Formula  Symmetry  Method  Result
Lu2InGaN4  Amm2  DFT (LDA)  bulk modulus 147 GPa
Bi6WO12  R-3  MS0  calculated band gap 2.40 eV